Computed values

Compound	Symmetry	System	Theory	Mean distance to the nearest neighbour [Å]	Distance between the film's outermost nuclei [Å]	Shortest distance between two atoms [Å]
Co5CuAl6	Cmmm	(010) surface, 18.2 Å film	PBEsol	2.428	16.50	2.348